First-principles data

[r²SCAN+rVV10] fluorinated ZnO(10-10) surface of wurtzite, 11.9 F per nm², surface Zn atom (bonded to O and 2 F, and to 2 F of the adsorbate; 2.7 Å below the adsorbate-free surface's top heavy atom) beside reacted WF6 (split into F5W (on O and Zn) and F (on Zn)), coverage 0.75 per nm² (remark: the surface is metastable, as it has a lower form; other products may be lower): Zn-O bond distance = 1.94 Å, shortest Zn–F bond = 1.96 Å, longest Zn–F bond length = 2.00 Å, shortest Zn(surface)–F(adsorbate) bond length = 1.97 Å, maximum Zn–F bond distance to the adsorbate = 2.11 Å